* reaction CHCHCCHCHCHCC* + O* → CHCHCCCHCHCC* + OH* on the Rh(100) surface: rev-vdW-DF2 (remark: this method missed its lab check) E_a relative to separately adsorbed reactants 1.38 eV
* clean RuAl(110), C atom (bonded to H and 2 C, and to Al and Ru of the surface; one of 2 alike) of intact adsorbed (benzene)(1,3-cyclohexadiene)ruthenium, adsorbate coverage of 1.00 per nm²: RPBE ΔSCF on r2SCAN+rVV10 geometries (remark: not checked against measurements; partly dissociated, with a bond stretched by over 18%; at best metastable, as a reacted form is lower) core-level C 1s binding-energy shift (relative to C bonded to H, 2 C and Ru in gaseous Ru(C6H6)(chd), a mean over 6 such atoms, after adding the adsorbate-free surface's work function) -1.10 eV
* Zn-doped zinc-blende BeO (25% of cations replaced), stress-free, Be36Zn12O48 SQS supercell, one configuration: DFT-r2SCAN (remark: not checked against measurements) energy difference from the wurtzite phase, E − E_wurtzite 16.9 meV per formula unit
* a-GaZnO (Ga:Zn = 1:2), O atom (bonded to 1 Ga and 3 Zn; 2.75 Å from the defect) at an O vacancy holding one H (charge -1; as H on metal; the missing O was bonded to 4 Zn; nearest metals Zn at 1.8 Å, Zn at 1.8 Å, Zn at 2.0 Å, Zn at 2.2 Å and Ga at 3.1 Å): LAK on r2SCAN geometries (remark: such values missed their lab check; a learned potential made the glass; it may ionize in a larger cell; metals trap two of the electrons, and in HSE06 such forms are almost never as stable as charge +1) oxygen-17 quadrupolar coupling C_Q -2.83 MHz